AuVNb [Cmmm] was studied in DFT-PBEsol, where its longitudinal speed of sound in a polycrystal equals 4.846 km/s, its transverse speed of sound in a polycrystal equals 2.295 km/s and its elastic Debye temperature equals 306.7 K.
Bi₂AuAg₂K₂Fr [C2/m] was studied in DFT-PBEsol, where its longitudinal speed of sound in a polycrystal equals 2.200 km/s, its transverse speed of sound in a polycrystal equals 1.245 km/s and its elastic Debye temperature equals 129.0 K.
Within DFT-PBEsol, Ti5Re2Mo [Pmm2] is found to have a longitudinal speed of sound in a polycrystal of 5.368 km/s, a transverse speed of sound in a polycrystal of 2.771 km/s and an elastic Debye temperature of 370.4 K.
Within DFT-PBEsol, Ag₆TiZr₂Hf₃ [Cmm2] is found to have a longitudinal speed of sound in a polycrystal of 4.407 km/s, a transverse speed of sound in a polycrystal of 2.325 km/s and an elastic Debye temperature of 292.0 K.
ZnCdHgS3 [Cc] was studied in DFT-PBEsol, where its longitudinal speed of sound in a polycrystal equals 4.056 km/s, its transverse speed of sound in a polycrystal equals 1.925 km/s and its elastic Debye temperature equals 227.1 K.
ordered ZnSiP₀.₅Sb₀.₅As [C2] was studied in DFT-PBEsol, where its longitudinal speed of sound in a polycrystal equals 5.305 km/s, its transverse speed of sound in a polycrystal equals 3.037 km/s and its elastic Debye temperature equals 358.7 K.
Within DFT-PBEsol, ordered Pt₅In₂.₅Ga₀.₅ [P2/m] is found to have a longitudinal speed of sound in a polycrystal of 3.918 km/s, a transverse speed of sound in a polycrystal of 1.649 km/s and an elastic Debye temperature of 218.9 K.
LiNbIrAl [F-43m] was studied in MACE-MPA-0+D3(BJ) (machine-learned potential), where its longitudinal speed of sound in a polycrystal equals 5.957 km/s, its transverse speed of sound in a polycrystal equals 3.325 km/s and its elastic Debye temperature equals 455.5 K.
Within PET-OMAD-S (machine-learned potential), BiIrSc [F4̄3m] is found to have a longitudinal speed of sound in a polycrystal of 3.718 km/s, a transverse speed of sound in a polycrystal of 1.669 km/s and an elastic Debye temperature of 200.6 K.
Zn6SiGe2O12 [P1] was studied in DFT-PBEsol, where its longitudinal speed of sound in a polycrystal equals 5.918 km/s, its transverse speed of sound in a polycrystal equals 2.559 km/s and its elastic Debye temperature equals 366.0 K.
Within DFT-PBEsol, Sc6PtSeS [P-6] is found to have a longitudinal speed of sound in a polycrystal of 5.039 km/s, a transverse speed of sound in a polycrystal of 2.658 km/s and an elastic Debye temperature of 331.9 K.
FeRuTaSc [F4̄3m] was studied in PET-OMat-S (machine-learned potential), where its longitudinal speed of sound in a polycrystal equals 5.414 km/s, its transverse speed of sound in a polycrystal equals 2.967 km/s and its elastic Debye temperature equals 396.3 K.
Nb₃S [Pm3̄n] was studied in PET-OMAD-S (machine-learned potential), where its longitudinal speed of sound in a polycrystal equals 5.418 km/s, its transverse speed of sound in a polycrystal equals 2.701 km/s and its elastic Debye temperature equals 360.1 K.
CoFe₅ [P1̄] was studied in DFT-PBEsol (remark: doubtful: it relaxed to a cell whose proportions differ from the given one's by over 8%), where its longitudinal speed of sound in a polycrystal equals 6.269 km/s, its transverse speed of sound in a polycrystal equals 3.420 km/s and its elastic Debye temperature equals 510.7 K.
ordered Al₀.₁₂₅In₀.₈₇₅P₀.₂₅Sb₀.₇₅ [Pm] was studied in PET-OMat-S (machine-learned potential), where its longitudinal speed of sound in a polycrystal equals 3.628 km/s, its transverse speed of sound in a polycrystal equals 1.956 km/s and its elastic Debye temperature equals 202.5 K.
Within PET-OMat-S (machine-learned potential), Pd₂P [Fm3̄m] is found to have a longitudinal speed of sound in a polycrystal of 4.623 km/s, a transverse speed of sound in a polycrystal of 1.656 km/s and an elastic Debye temperature of 223.8 K.
Within DFT-PBEsol, AlGaMn [Amm2] is found to have a longitudinal speed of sound in a polycrystal of 6.279 km/s, a transverse speed of sound in a polycrystal of 3.745 km/s and an elastic Debye temperature of 496.1 K.
Within DFT-PBEsol, AuPt₂Fe [P4/mmm] is found to have a longitudinal speed of sound in a polycrystal of 4.141 km/s, a transverse speed of sound in a polycrystal of 1.897 km/s and an elastic Debye temperature of 259.8 K.
InCoRhSc [F4̄3m] was studied in SevenNet-0 (machine-learned potential), where its longitudinal speed of sound in a polycrystal equals 4.405 km/s, its transverse speed of sound in a polycrystal equals 1.703 km/s and its elastic Debye temperature equals 227.9 K.
Within DFT-PBEsol, Sn₂GeTe₃Se [Cm] is found to have a longitudinal speed of sound in a polycrystal of 2.955 km/s, a transverse speed of sound in a polycrystal of 1.531 km/s and an elastic Debye temperature of 165.7 K.
PdRuSb [F4̄3m] was studied in PET-OMAD-S (machine-learned potential), where its longitudinal speed of sound in a polycrystal equals 4.815 km/s, its transverse speed of sound in a polycrystal equals 2.306 km/s and its elastic Debye temperature equals 293.6 K.
Zn₂Ag₃CuSi₂S₈ [C2] was studied in DFT-PBEsol, where its longitudinal speed of sound in a polycrystal equals 4.993 km/s, its transverse speed of sound in a polycrystal equals 2.366 km/s and its elastic Debye temperature equals 294.8 K.
RaBa₃F₈ [Pm3̄m] was studied in HISS, where its longitudinal speed of sound in a polycrystal equals 4.176 km/s, its transverse speed of sound in a polycrystal equals 2.196 km/s and its elastic Debye temperature equals 268.3 K.
Os₆Ti₂TaMg₃ [Cmmm] was studied in DFT-PBEsol, where its longitudinal speed of sound in a polycrystal equals 4.796 km/s, its transverse speed of sound in a polycrystal equals 2.593 km/s and its elastic Debye temperature equals 350.5 K.
Within PET-OMAD-S (machine-learned potential), changchengite (BiIrS) is found to have a longitudinal speed of sound in a polycrystal of 4.413 km/s, a transverse speed of sound in a polycrystal of 2.503 km/s and an elastic Debye temperature of 309.4 K.
AgCuBeCl₄ [I4̄] was studied in DFT-PBEsol, where its longitudinal speed of sound in a polycrystal equals 3.186 km/s, its transverse speed of sound in a polycrystal equals 1.424 km/s and its elastic Debye temperature equals 170.7 K.
Within DFT-PBEsol, ordered Y₃Au₂Al₀.₅Ga₀.₅ [I4/mmm] is found to have a longitudinal speed of sound in a polycrystal of 3.887 km/s, a transverse speed of sound in a polycrystal of 2.005 km/s and an elastic Debye temperature of 237.0 K.
Au₂AsPO₈ [P4̄] was studied in DFT-PBEsol, where its longitudinal speed of sound in a polycrystal equals 4.008 km/s, its transverse speed of sound in a polycrystal equals 2.391 km/s and its elastic Debye temperature equals 333.9 K.
Sn2GeTeSe3 [Cm] was studied in DFT (LDA), where its longitudinal speed of sound in a polycrystal equals 3.482 km/s, its transverse speed of sound in a polycrystal equals 1.717 km/s and its elastic Debye temperature equals 194.4 K.
Within DFT-PBEsol, Al₅Co₆Ge [Cmmm] is found to have a longitudinal speed of sound in a polycrystal of 6.655 km/s, a transverse speed of sound in a polycrystal of 3.465 km/s and an elastic Debye temperature of 514.5 K.
Pt₃PdCo₈Ni₄ [P3m1] was studied in DFT-PBEsol, where its longitudinal speed of sound in a polycrystal equals 5.569 km/s, its transverse speed of sound in a polycrystal equals 2.948 km/s and its elastic Debye temperature equals 430.5 K.
Within DFT-PBEsol, IrScLu₅O₁₂ [P1] is found to have a longitudinal speed of sound in a polycrystal of 5.275 km/s, a transverse speed of sound in a polycrystal of 2.790 km/s and an elastic Debye temperature of 401.6 K.